{"formula": "monoclinic Cs4ZnCdSb2H2", "sg": "Pm, No. 6", "xc": "AM05", "heat of formation [eV per atom]": -0.40}
{"formula": "As2OSe2", "sg": "C2/m", "xc": "PBEsol+D3(BJ)", "remark": "doubtful: it includes the strain energy of another functional's geometry", "heat of formation [eV per atom]": -0.37}
{"formula": "monoclinic MgCd2Cl6", "sg": "C2/m, No. 12", "xc": "LDA", "remark": "doubtful: it includes the strain energy of another functional's geometry", "heat of formation [eV per atom]": -1.51}
{"formula": "cubic Zr4Ir4Cu4AlGa3", "sg": "P-43m, No. 215", "xc": "GGA-PBEsol", "heat of formation [eV per atom]": -0.55}
{"formula": "tetragonal BeAg2SnS4", "sg": "I-4, No. 82", "xc": "GGA-PBEsol", "heat of formation [eV per atom]": -0.46}
{"formula": "orthorhombic BaCaAg2TeSF2", "sg": "Imm2, No. 44", "xc": "SevenNet-l3i5 (machine-learned potential)", "heat of formation [eV per atom]": -1.95}
{"formula": "NbMo2Al8", "sg": "C2/m", "xc": "HSE06", "remark": "doubtful: it includes the strain energy of another functional's geometry", "heat of formation [eV per atom]": -0.40}
{"formula": "Cu3Au-type TiIr3", "xc": "r²SCAN+rVV10", "heat of formation [eV per atom]": -0.78}